| Formula | Space group | Case | Method | Surface energy γ [J m-2] |
|---|---|---|---|---|
| Hf2MoAl3 | R-3m | (10-11) surface | r2SCAN | 2.0 |